Calculations on LuV2O6 in C2/m, monoclinic with BEEF-vdW (remark: doubtful: it includes the strain energy of another functional's geometry) yield a formation energy per atom of -2.77 eV atom⁻¹.
Calculations on C12H8Br2AgN4 in P-1 with vdW-DF-cx (remark: doubtful: it includes the strain energy of another functional's geometry) yield a formation energy per atom of 0.08 eV atom⁻¹.
Calculations on Sn4TiS4Se6 in P3m1, trigonal with LDA (remark: doubtful: it includes the strain energy of another functional's geometry) yield a formation energy per atom of -0.54 eV atom⁻¹.
Calculations on HfCo3 in Pm-3m, cubic with SevenNet-l3i5 (machine-learned potential) yield a formation energy per atom of -0.29 eV atom⁻¹.
Calculations on Y3Ru4Sb in R-3m, rhombohedral with SevenNet-0 (machine-learned potential) yield a formation energy per atom of -0.30 eV atom⁻¹.
With vdW-DF2, we obtain for Mg2Cu in Fm-3m a formation energy per atom of -0.12 eV atom⁻¹. In experiments on Mg2Cu (Fddd), the formation enthalpy is -28.8 kJ/mol (298 K).
With PET-OMAD-S (machine-learned potential), we obtain for Cd4MgSTe4 in Cm, monoclinic a formation energy per atom of -0.52 eV atom⁻¹.
Calculations on BaK2GeSSe3 in P1, triclinic with LAK (remark: doubtful: it includes the strain energy of another functional's geometry) yield a formation energy per atom of -1.35 eV atom⁻¹.
Calculations on Hf2VRu in P4/mmm, tetragonal with MACE-MPA-0 (machine-learned potential) (remark: not the ground state) yield a formation energy per atom of -0.33 eV atom⁻¹.
Calculations on Pd2AlPb in P21/c, monoclinic with HSE06 yield a formation energy per atom of -0.66 eV atom⁻¹.
With PBEsol, we obtain for NaAlSiO4 in I-4, tetragonal (ordering with I-4 symmetry, 33% of pairs unlike) a formation energy per atom of -2.72 eV atom⁻¹. In the lab, NaAlSiO4 (nepheline, P63) shows a formation enthalpy of -2095.1 kJ/mol (298 K).
With MACE-MPA-0 (machine-learned potential), we obtain for Nb2MoPt in P4/mmm, tetragonal a formation energy per atom of -0.30 eV atom⁻¹.